Crystal; Symmetry; Functional; Result
monoclinic SrHfBr6; C2/m; HSE; "calculated least direct gap 4.26 eV; calculated band gap with spin-orbit coupling 3.96 eV; calculated least direct gap with spin-orbit coupling 4.20 eV"
orthorhombic RbTlCuI3; Cmcm; r2SCAN+rVV10; "mean Bader basin volume (Rb) 30.0 Å³; mean Bader basin volume (Tl) 32.7 Å³; mean Bader basin volume (Cu) 17.3 Å³; mean Bader basin volume (I) 49.7 Å³"
hexagonal GaAlTe2; P-6m2; r2SCAN+rVV10 shifted to the HSE06 gap; "refractive index at 589 nm (across c) 3.23; refractive index at 589 nm (along c) 3.10"
LaAu3Ge; Cm; r²SCAN; "colour CIELAB (L*) 81; colour CIELAB (a*) -1; colour CIELAB (b*) 8; colour CIELAB (C*) 8"
tetragonal VCr3Al2; P4mm; r²SCAN; "plasma frequency 3.10 eV; rms Fermi velocity 3.32 ×10⁵ m/s; resistivity times mean free path 18.2 ×10⁻¹⁶ Ω m²; lowest plasma frequency 1.44 eV; highest plasma frequency 3.66 eV; resistivity times mean free path along best axis 13.1 ×10⁻¹⁶ Ω m²"
monoclinic potassium hydrogen disilicate; C2/m; r²SCAN; bulk modulus 34 GPa
orthorhombic Co5Ru; Amm2; r²SCAN; "resistivity times mean free path along worst axis 11.3 ×10⁻¹⁶ Ω m²; spin polarisation of current 34 %"
phenakite-type dilithium tetrafluoroberyllate; -; r²SCAN; "bulk over shear modulus 2.91; longitudinal sound speed 6.00 km/s; transverse sound speed 2.91 km/s; mean sound speed 3.27 km/s; Debye temperature 442 K; minimum lattice thermal conductivity 1.4 W/(m K)"